| Crystal | Symmetry | System | Method | Remark | Result | experiment |
|---|---|---|---|---|---|---|
| As₂NbRh | Pnma | nickel dopant on a rhodium site (Ni(Rh)), substituted fraction x = 1/8 | r²SCAN | - | density of states within about 0.4 eV of the Fermi level 0.431 states/eV per atom | - |
| ordered Zr₀.₅Ti₀.₅Se₂ | P2/m | rhenium dopant on a titanium site (Re(Ti)), substituted fraction x = 1/4 | MGGAC | - | density of states within about 0.4 eV of the Fermi level 0.099 states/eV per atom; spin polarisation near the Fermi level -9.59 %; net spin moment of the cell 3.01 μB; largest spin moment on one atom 2.141 μB | - |
| Ba7Tl12Zn2S14 | P1 | close pair | PET-OMat-S (machine-learned potential) | doubtful: it includes the strain energy of another functional's geometry | interaction energy of the pair (negative for attraction) -0.576 eV | - |
| Cr₂Hf₃Mn₇ | C2/m | neutral vacant hafnium site (Va(Hf)) (16-fold site), cell size N_atoms = 36 | PBEsol | - | mean outward shift of the defect site's first shell of neighbours -0.034 Å; largest shift of a host atom 0.178 Å | - |
| Pb4SSe3 | Pmm2 | neutral Se interstitial, 32-atom cell, from the pure elements | PET-OMat-S (machine-learned potential) | doubtful: it includes the strain energy of another functional's geometry | defect formation energy 1.97 eV | - |
| BW | C2/c | lead dopant on a tungsten site (Pb(W)), substituted fraction x = 1/14 | GAM | - | density of states within about 0.4 eV of the Fermi level 0.401 states/eV per atom | - |
| Pd₃Sc₂Y | P4/mmm | (110) slab, 7.1 Å thick | PBEsol | - | work function 3.54 eV | - |
| rhombohedral As₂Te₃ | - | - | r²SCAN+D3(BJ) | doubtful: the gap is so narrow that the bands may be inverted | mean electron mass 0.06 m_e | As2Te3 (C2/m): electron mass 0.36 m_e (300 K) |
| Au₂InSb | Pmmn | - | MACE-MPA-0 (machine-learned potential) | - | shear modulus (Hill average) 14.55 GPa; Young's modulus (Hill average) 41.00 GPa; Poisson's ratio (Hill average) 0.409; longitudinal speed of sound in a polycrystal 2.928 km/s; transverse speed of sound in a polycrystal 1.151 km/s; elastic Debye temperature 135.0 K | - |
| As₂Ba₃BiNa₃ | P6̄2m | - | HSE06 | - | volume 32.2 Å³/atom | - |
| Br₄Rb₂Se | I4/mmm | iodine dopant on a bromine site (I(Br)), substituted fraction x = 1/16 | LDA | doubtful: it includes the strain energy of another functional's geometry | substitution energy 0.42 eV | - |
| CoO₆PtSr₂ | I4/m | (100) slab, 10.5 Å thick | HSE06 | - | largest spin moment on one atom 2.543 μB | - |
| Bi₂O₉Si₃ | P6₃/m | cobalt dopant on a bismuth site (Co(Bi)), substituted fraction x = 1/4 | r²SCAN | - | net spin moment of the cell 4.001 μB; largest spin moment on one atom 2.999 μB | - |
| YbPdPb | P-62m | Y substituting for Yb, 1 in 9 | HSE06 | doubtful: it includes the strain energy of another functional's geometry | substitution energy -0.65 eV | - |
| La3Ag2Ga4 | C2/m | - | PET-OMat-S (machine-learned potential) | - | volume 24.0 Å³/atom | - |
| AuSbSn₄ | C2/c | (001) slab, 5.9 Å thick | HSE06 | - | calculated band gap 0.00 eV | - |